Calculated properties

compound & system & method & remark & lower bound on log10(r$_{uptake}$ on Cu(111) / r$_{uptake}$ on TiO$_{2}$) at 150 °C & lower bound on log10(r$_{uptake}$ on Cu(111) / r$_{uptake}$ on TiO$_{2}$) at 250 °C & maximum log10 ratio of uptake rates, Cu(111) over TiO$_{2}$, at 150 °C (upper bound) & maximum log10 ratio of uptake rates, Cu(111) over TiO$_{2}$, at 250 °C (upper bound) \\
\hline
bare Cu(111) versus amorphous TiO2 with 4.1 OH per nm² & initial uptake of HfCl4 after the inhibitor trimethoxy(propyl)silane (100 Pa; a layer with a one-molecule gap in each cell wherever it stays), precursor at 10 Pa & transition-state theory on rev-vdW-DF2//r²SCAN+rVV10 (no better than guessing on published processes) & this method missed its lab check on sticking probabilities; first steps on ideal surfaces, not a film's selectivity; one patch of a glass that a learned potential made; the limits are for a further step that takes 1 s or no time; this approach missed its lab check on selectivity; uptake on TiO2 may be too high & -8.8 & -10.2 & 0.0 & 0.0 \\